At the r²SCAN level, Li4As2O7 (space group P-1) (at 300 K) shows a lattice heat conductivity of 6.6 W/m·K, an isotopically pure κ_ph of 6.6 W/m·K, a κ_L at 100 nm grain size of 4.1 W/m·K, a thermal diffusivity due to phonons of 2.6 mm²/s, a C_V per unit volume of 2.50 MJ/(m³ K) and a heat-capacity-weighted relative anharmonic linewidth (% of phonon frequency) of 1.8.